DFT results

Within r2SCAN+rVV10 with HSE06 band edges, a P-3m1 HfSe2 (0001)/R-3m YOF (0001) heterostructure, coincidence cell 2 is found to have a valence band offset Ev(film) − Ev(substrate) of 1.58 eV and a conduction band offset Ec(film) − Ec(substrate) of -4.08 eV.
a P63mc CdS (10-10)/Pbam Pb3O4 (110) heterostructure was studied in r2SCAN+rVV10 with HSE06 band edges, where its valence band offset Ev(film) − Ev(substrate) equals -0.484 eV and its conduction band offset Ec(film) − Ec(substrate) equals -0.0345 eV.
Within r2SCAN+rVV10 with HSE06 band edges, a Cc Cu2GeSe3 (010)/Fm-3m NaCl (110) heterostructure is found to have a valence band offset Ev(film) − Ev(substrate) of 3.67 eV and a conduction band offset Ec(film) − Ec(substrate) of -2.54 eV.
a R-3m KLaO2 (10-11)/Pmc21 AlInN2 (010) [wurtzite (10-10)] heterostructure, coincidence cell 3 was studied in r2SCAN+rVV10 with HSE06 band edges, where its valence band offset Ev(film) − Ev(substrate) equals -0.570 eV and its conduction band offset Ec(film) − Ec(substrate) equals 2.04 eV.
F-43m SiGe(110) on Pnma SnS(100) was studied in r2SCAN+rVV10 with HSE06 band edges, where its valence band offset Ev(film) − Ev(substrate) equals 0.194 eV and its conduction band offset Ec(film) − Ec(substrate) equals -0.0266 eV.
a Fd-3m C (111)/Fd-3m Ag2MoO4 (110) heterostructure was studied in r2SCAN+rVV10 with HSE06 band edges, where its valence band offset Ev(film) − Ev(substrate) equals 0.585 eV and its conduction band offset Ec(film) − Ec(substrate) equals 2.39 eV.
Within r2SCAN+rVV10 with HSE06 band edges, P42/mnm GeO2(101) on Pmc21 AlInN2(110) [wurtzite (10-10)], fit 2 is found to have a valence band offset Ev(film) − Ev(substrate) of -1.96 eV and a conduction band offset Ec(film) − Ec(substrate) of -0.729 eV.
a Fm-3m PbS (100)/Fm-3m CaTe (100) heterostructure was studied in r2SCAN+rVV10 with HSE06 band edges, where its valence band offset Ev(film) − Ev(substrate) equals 0.396 eV and its conduction band offset Ec(film) − Ec(substrate) equals -1.18 eV.
Within r2SCAN+rVV10 with HSE06 band edges, an I41/a SrMoO4 (101)/R-3m AgScO2 (0001) heterostructure is found to have a valence band offset Ev(film) − Ev(substrate) of -2.03 eV and a conduction band offset Ec(film) − Ec(substrate) of -0.374 eV.
R-3m RbPrSe2(0001) on F-43m InP(111)A, fit 2 was studied in r2SCAN+rVV10 with HSE06 band edges (remark: 4f levels left out), where its valence band offset Ev(film) − Ev(substrate) equals 1.20 eV and its conduction band offset Ec(film) − Ec(substrate) equals 2.33 eV.
Within r2SCAN+rVV10 with HSE06 band edges, a R-3m RbTbSe2 (0001)/P-3m1 ZrS2 (0001) heterostructure (remark: 4f levels left out) is found to have a valence band offset Ev(film) − Ev(substrate) of 1.42 eV and a conduction band offset Ec(film) − Ec(substrate) of 2.29 eV.
Within r2SCAN+rVV10 with HSE06 band edges, a Fm-3m Rb2SnCl6 (111)/F-43m BAs (111)B heterostructure is found to have a valence band offset Ev(film) − Ev(substrate) of -3.16 eV and a conduction band offset Ec(film) − Ec(substrate) of -1.14 eV.
an I4/mcm SrS2 (001)/P4/nmm BiOCl (001) heterostructure was studied in r2SCAN+rVV10 with HSE06 band edges, where its valence band offset Ev(film) − Ev(substrate) equals 2.67 eV and its conduction band offset Ec(film) − Ec(substrate) equals 1.68 eV.
an I4122 CdAs2 (110)/C2/c Ta2O5 (100) heterostructure was studied in r2SCAN+rVV10 with HSE06 band edges, where its valence band offset Ev(film) − Ev(substrate) equals 4.44 eV and its conduction band offset Ec(film) − Ec(substrate) equals 0.664 eV.
Within r2SCAN+rVV10 with HSE06 band edges, a Pca21 HfO2 (100)/Pm-3m Ca3SnO (100) heterostructure is found to have a valence band offset Ev(film) − Ev(substrate) of -4.94 eV and a conduction band offset Ec(film) − Ec(substrate) of 0.857 eV.
Fd-3m Ge(110) on F-43m TiCoSb(110) was studied in r2SCAN+rVV10 with HSE06 band edges, where its valence band offset Ev(film) − Ev(substrate) equals 0.388 eV and its conduction band offset Ec(film) − Ec(substrate) equals -0.341 eV.
Within r2SCAN+rVV10 with HSE06 band edges, Fd-3m Ge(110) on P21/c Ba3As14(010) is found to have a valence band offset Ev(film) − Ev(substrate) of 1.49 eV and a conduction band offset Ec(film) − Ec(substrate) of 0.404 eV.
a P-3m1 SrZn2As2 (0001)/Fm-3m Xe (111) heterostructure was studied in r2SCAN+rVV10 with HSE06 band edges, where its valence band offset Ev(film) − Ev(substrate) equals 3.29 eV and its conduction band offset Ec(film) − Ec(substrate) equals -2.59 eV.
Within r2SCAN+rVV10 with HSE06 band edges, a Fm-3m RbBr (110)/P42/mnm SnO2 (110) heterostructure, coincidence cell 2 is found to have a valence band offset Ev(film) − Ev(substrate) of -0.0442 eV and a conduction band offset Ec(film) − Ec(substrate) of 2.46 eV.
Within r2SCAN+rVV10 with HSE06 band edges, a F-43m ScPdSb (110)/F-43m BN (110) heterostructure is found to have a valence band offset Ev(film) − Ev(substrate) of 3.28 eV and a conduction band offset Ec(film) − Ec(substrate) of -2.11 eV.
Within r2SCAN+rVV10 with HSE06 band edges, an I-42d SiO2 (110)/R-3m NaYS2 (10-14) heterostructure is found to have a valence band offset Ev(film) − Ev(substrate) of -2.96 eV and a conduction band offset Ec(film) − Ec(substrate) of 1.68 eV.
Within r2SCAN+rVV10 with HSE06 band edges, a F-43m YNiSb (110)/P42/mnm TiO2 (110) heterostructure is found to have a valence band offset Ev(film) − Ev(substrate) of 3.07 eV and a conduction band offset Ec(film) − Ec(substrate) of 0.0966 eV.
a R3m ZrCl2 (0001)/P63/mmc WSe2 (0001) heterostructure was studied in r2SCAN+rVV10 with HSE06 band edges, where its valence band offset Ev(film) − Ev(substrate) equals 0.727 eV and its conduction band offset Ec(film) − Ec(substrate) equals 0.679 eV.
a Pmc21 ScAlN2 (100) [wurtzite (11-20)]/P-4m2 HgCdTe2 (100) [zincblende (110)] heterostructure was studied in r2SCAN+rVV10 with HSE06 band edges, where its valence band offset Ev(film) − Ev(substrate) equals -0.653 eV and its conduction band offset Ec(film) − Ec(substrate) equals 3.12 eV.